Calculated properties

formula	symmetry	case	theory	remark	result
c-BN	-	boron self-interstitial, charge 0, spin 1/2, about C2v symmetry, nucleus: B with 1 N at 1.28 Å and 2 B at 1.55 Å, part of the defect, 1.28 Å from the atom with the most spin	r2SCAN on HSE06 geometries	-	e²qQ/h for ¹¹B 6.60 MHz; atomic spin population (Voronoi partitioning) 0.094 electrons
splitting of the germanium model compound GeH(GeH3)F-GeH3 at the Ge-Ge bond by the OH⁻ anion in water	-	associative pathway, 3 additional explicit waters, etchant concentration 1 mol/L	ωB97M-V/SMD//B3LYP-D4	this method missed its lab check; no saddle was found, so a constrained structure stands in for it	free energy of the Ge–O bond-forming transition state TS1 relative to the isolated reactants at 25 °C 29.7 kJ/mol; Gibbs free energy of TS2 (Ge–Ge bond cleavage) relative to the separated reactants at 25 °C 59.1 kJ/mol
tetragonal (P42/nmc) Hf0.5Zr0.5O2 with Y on 6.25% of the cation sites and compensating vacancies on 1.56% of the O sites	-	clamped to the polar phase's (111) plane at +1% biaxial strain, in its own lowest orientation, one quasi-random Hf15Zr15Y2O63 cell	DFT (r2SCAN)	not checked against measurements; the tetragonal cell is distorted, and is tetragonal only on average	smallest of the three pseudocubic lattice parameters 5.103 Å; intermediate pseudocubic lattice constant 5.119 Å; longest pseudocubic lattice constant 5.221 Å
amorphous oxide of In and Ga in the atomic ratio 1:2	-	O atom (bonded to 1 In and 2 Ga; 2.59 Å from the defect) at an O vacancy holding two H (charge 0; as two H on metals; the missing O was bonded to 4 Ga; nearest metals Ga at 1.6 Å, Ga at 2.1 Å, Ga at 2.3 Å, Ga at 2.3 Å and Ga at 3.2 Å)	LAK on r2SCAN geometries	such values missed their lab check; a learned potential made the glass	¹⁷O NMR quadrupolar coupling parameter C_Q 4.50 MHz
H_i defect in amorphous In-Ga-Zn oxide, cation ratio In:Ga:Zn = 2:1:2	-	averaged over sites, EF = CBM, ½H2 reference	HISS	a learned potential made the glass; not checked against measurements	defect formation energy E^f[X^q] for q = +1 -0.66 eV; DFE in charge state -1 (hydride only in charge state -1) 0.79 eV
α-cristobalite SiO2(101) with 4.9 Si-H per nm²	-	reaction Si-H* + MoOCl4 → Si-Cl* + MoHOCl3, 1.63 nm² cell	r2SCAN+rVV10	-	QTAIM charge of the reacting Si atom at the transition state 3.24 e; QTAIM charge of the reacting H atom at the transition state -0.59 e; QTAIM charge of the reacting Mo atom at the transition state 2.37 e; QTAIM charge of the reacting Cl atom at the transition state -0.65 e
the aqueous equilibrium [NiCl(H2O)5]⁺ + Cl⁻ ⇌ [NiCl2(H2O)4] + H2O	-	-	r2SCAN-D4/SMD//B3LYP-D4 with 12 explicit outer waters	the same calculation in ωB97M-V/SMD missed its lab check; the method's mean absolute error on like measurements is 1.9 log units	log₁₀ K_bind (25 °C) -1.0
bare bixbyite-type In2O3(111)	-	reaction In(CH3COO)2* + CH3COOH(g) → In(CH3COO)3* + H* (on O) at a top In atom (originally bonded to 5 O), 1.78 nm² slab cell	RPBE//r2SCAN+rVV10	not checked against measurements; a state may be metastable	ligand-uptake reaction energy -0.87 eV
SiC	F-43m	Lomer dislocation, Burgers vector 1/2⟨110⟩, line along ⟨110⟩, glide plane (001), core structure: 5/7 ring, dipole array with cores 15 Å apart	DFT (r2SCAN)	not checked against measurements; the crystal between the cell's cores is strongly sheared	most acute bond angle at the carbon core 92 degrees; max. bond angle, C dislocation core 129 degrees; lowest Voronoi volume change per atom with respect to the bulk, C core -13.3 %; maximum Voronoi volumetric strain of an atom at the C core, relative to bulk 19.8 %
B-Ta2O5	C2/c	interstitial C	hybrid DFT (HSE06)	a lower state may be missing; the host's gap is unsure; this method missed its lab check	(0/4+) defect level above the top of the valence band 3.57 eV; (0/4+) defect level below the bottom of the conduction band 1.19 eV; (2−/0) defect level above the top of the valence band 3.96 eV; (2−/0) defect level below the bottom of the conduction band 0.80 eV
ferroelectric LiNbO3	R3c	Mo on Nb's site	G0W0@r2SCAN + r2SCAN relaxation energies	less sure for a partly filled d or f shell; a charge may not be stable; the host's gap is unsure; not converged with the cell's size; not checked against measurements	(0/1+) defect level above the top of the valence band 3.76 eV
tetragonal (P42/nmc) HfO2 with Sc on 6.25% of the cation sites and compensating vacancies on 1.56% of the O sites	-	clamped to the polar phase's (111) plane at -2% biaxial strain, in its own lowest orientation, one quasi-random Hf30Sc2O63 cell	DFT (LDA)	the same calculation in r2SCAN+rVV10 missed its lab check	one third of the trace of the static dielectric tensor at fixed strain 35.9; static κ normal to the film at fixed strain, fourfold axis about 55° off the film normal 43.4; lowest principal static dielectric constant at constant strain 19.0; median principal value of the static relative permittivity tensor, constant strain 34.9; largest eigenvalue of the static dielectric tensor at fixed strain 53.9
a-InGaZnO4	-	O atom (bonded to 2 In and 1 Ga; 3.59 Å from the defect) at an O vacancy (charge +2; the missing O was bonded to 2 In and 2 Zn; nearest metals Zn at 2.2 Å, In at 2.3 Å, In at 2.4 Å, Zn at 2.5 Å and Zn at 3.4 Å)	DFT (r2SCAN)	such values missed their lab check; a learned potential made the glass	¹⁷O NMR quadrupolar coupling parameter C_Q 4.47 MHz; asymmetry parameter of the nuclear quadrupole interaction 0.67
reaction Co(acac)3(g) + AlI3(g) + 15/2 H2(g) → CoAl(s) + 6 CO(g) + 3/2 I2(g) + 9 CH4(g)	-	acac: acetylacetonate	rev-vdW-DF2	this method missed its lab check, putting depositions too far uphill	E_elec(products) − E_elec(reactants) 2.07 eV; free energy of reaction, ΔGr, at 200 °C and a partial pressure of 1 bar for each gas -3.25 eV; free energy of reaction, ΔGr, at 300 °C and a partial pressure of 1 bar for each gas -4.43 eV; free energy of reaction, ΔGr, at 400 °C and a partial pressure of 1 bar for each gas -5.56 eV
Si(OEt)4 adsorbed on Si(110), with one H on each top Si atom	-	molecularly adsorbed at 0.80 per nm²	rev-vdW-DF2//r2SCAN+rVV10	not checked against measurements	adsorption energy, defined as E(adsorbate/surface) − E(surface) − E(free adsorbate) -0.60 eV
CH3CHNHCH3 adsorbate on Ru(0001)	-	-	rev-vdW-DF2	this method missed its lab check	ΔEf (vs. CH4(g), NH3(g), H2(g)) 1.28 eV
VSi2	P6222	phosphorus at an interstitial site	DFT (r2SCAN)	-	Ω_rel (supercell size: 243 sites) 18.5 Å³; minimum interatomic distance between the defect atom and Si 2.16 Å; Q_Bader(P), defect atom -2.48 e
a-Ga2O3	-	Ga atom (neighbours O at 1.86, 1.89, 1.89, 1.94 and 2.03 Å; nearest metal Ga at 2.66 Å; 3.52 Å from the defect) at an O vacancy (charge +1; the missing O was bonded to 2 Ga; nearest metals Ga at 1.7 Å, Ga at 1.9 Å, Ga at 3.0 Å, Ga at 3.5 Å and Ga at 3.6 Å)	HSE06 on r2SCAN geometries	a learned potential made the glass; this form is never the stable one in HSE06	s-orbital spin population in the atom's PAW sphere -0.001 electrons; np↑ − np↓ within the atomic PAW sphere -0.001 electrons; d-orbital spin population in the atom's PAW sphere 0.000 electrons
gas-phase dissociative ionization e⁻ + Rh(Me-amd)(C2H4)2 → Rh(C2H4)2 + Me-amd⁺ (rearranged) + 2 e⁻	-	Me-amd: N,N'-dimethylacetamidinato	r2SCAN-D4//ωB97X-D3(BJ)	not checked against measurements	thermodynamic threshold energy at 0 K 11.55 eV
cubic BAs	-	pair made of hydrogen at an interstitial site and hydrogen at an interstitial site, charge 0, C3v symmetry, local vibrational mode: the 2nd highest of 6, mainly a stretch of As-H	DFT (r2SCAN)	the cell may be too small	harmonic vibrational wavenumber 2149 cm⁻¹; vibrational wavenumber in the harmonic approximation using a cell with 64 sites and a single k point 2126 cm⁻¹; harmonic vibrational frequency of the doubly deuterated defect (both H → D) 1529 cm⁻¹
gas-phase dissociative electron attachment e⁻ + Hf(SiMe3)Cl3 → Hf(SiMe3)Cl2 + Cl⁻	-	-	ωB97M-V//ωB97X-D3(BJ)	not checked against measurements	thermodynamic threshold energy at 0 K 1.95 eV
amorphous SiOCN with 11% H (modelled as Si40O40N18C10H14)	-	reaction Si-N + H2 → Si-H + H-N of one molecule with one Si-N bond, at one 1.73 Å bond picked for a low transition state, with the attacked Si bonded to 2 O, 1 N and 1 C, and the leaving N to 3 Si at angles of 107° and 135° to the bond	r2SCAN+rVV10	the glass is a bond-switching model	calculated HOMO–LUMO gap at Γ of the initial molecule-free cell 4.89 eV; calculated zone-centre energy gap of the cell before the neighbouring molecule reacts 4.96 eV
aqueous [Cu(C2H8N2)(OH)(H2O)2]⁺	-	square pyramidal, doublet, ligand bound by 2 amine N; ligand, in any protonation state: ethylenediamine	B3LYP-D4/C-PCM with no outer waters	-	harmonic wavenumber of the highest-frequency mode 3843 cm⁻¹
dissociative ionization of gas-phase SiFCl2 by electron impact to give SiFCl⁺ + Cl + 2e⁻	-	-	PBE0-D3(BJ)//ωB97X-D3(BJ)	not checked against measurements	thermodynamic threshold energy at 0 K 12.87 eV
Al/Rh-terminated RhAl(110) with adsorbed CH3NCH2	-	-	rev-vdW-DF2	this method missed its lab check on binding energies	adsorption free energy in the harmonic approximation at 200 °C and 10 Pa 0.04 eV; adsorption free energy in the harmonic approximation at 300 °C and 10 Pa 0.31 eV; adsorption free energy in the harmonic approximation at 400 °C and 10 Pa 0.59 eV
the 180° domain wall on (11-20) in wurtzite Al0.583Sc0.208Y0.208N	-	the armchair inversion boundary, one random arrangement of 240 sites	r2SCAN+rVV10	-	average bond length of Al in the domain interior 1.928 Å; average bond length of Sc in the domain interior 2.108 Å; average bond length of Y in the domain interior 2.276 Å; lav(Al), domain wall 1.923 Å; lav(Sc), domain wall 2.132 Å; lav(Y), domain wall 2.275 Å
zinc-blende AlP	-	silicon dopant on an aluminum site	hybrid DFT (HSE06)	a further charge may be stable; this method missed its lab check	highest stable defect charge state 1 e; lowest stable defect charge state 0.00 e
wurtzite ZnO	P63mc	ruthenium dopant on a zinc site, Q = +3, S = 1/2, point group ~Cs	PBEsol on HSE06 geometries	-	total spin population on the O atoms 0.34 electrons; total spin population on the Ru atoms 0.61 electrons; total spin population on the Zn atoms 0.05 electrons
reaction of the F⁻ anion with the silicon nitride model compound Si(OH)3-NHSi(OH)3 to break the Si–N bond under aqueous conditions	-	associative pathway, 3 additional explicit waters, etchant concentration 1 mol/L	LC-ωPBE-D3(BJ)/SMD//B3LYP-D4	this method missed its lab check	Gibbs free energy change from the separated reactants to the product complex at 25 °C -5.2 kJ/mol
elementary step CH3C* → CH3* + C* on CoSi2(111) with Si termination	-	-	harmonic transition-state theory on r2SCAN+rVV10//rev-vdW-DF2	the same calculation in rev-vdW-DF2 missed its lab check on barriers; the surface itself rearranges	log10(k1/s⁻¹), forward step, T = 200 °C -8.9; log10(k1/s⁻¹), forward step, T = 300 °C -5.2; log10(k1/s⁻¹), forward step, T = 400 °C -2.5; log10 of the backward rate constant in site⁻¹ s⁻¹ at 300 °C and unit coverages -1.0
monoclinic HfO2 with a fluorinated (001) face carrying bridging fluorine at an areal density of 7.6 nm⁻²	-	O atom (bonded to H and C, and to Hf of the surface; donating an H bond to O) of intact adsorbed MeOH, surface coverage 0.95 nm⁻²	HSE06 ΔSCF on r2SCAN+rVV10 geometries	its lab check passed, but had no case like this; one of several forms of this termination; the surface is metastable, as it has a lower form	oxygen 1s ionisation energy referred to the adsorbate-free surface's vacuum level after calibration against a single measured line 539.43 eV; XPS chemical shift of O 1s from the substrate component 2.95 eV
bare Mo(110)	-	reaction Mo(PhEt)2 → Mo(PhEt)* + PhEt* (Mo(PhEt)2 = bis(ethylbenzene)molybdenum), 1.12 nm² cell	optB88-vdW//r2SCAN+rVV10	r2SCAN+rVV10 missed its lab check on barriers; a higher saddle may lie on the way; a structure isn't fully relaxed; crowded by its periodic images; the saddle may be that of another motion	TS energy relative to separated reactants -2.93 eV